## Mg2AgGa3 in Cmcm, neutral Ga vacancy
r2SCAN results
vacancy-induced change in total magnetic moment: 0.00 μB

## breyite (monocalcium silicate), neutral O vacancy
r2SCAN results
vacancy-induced change in total magnetic moment: 0.00 μB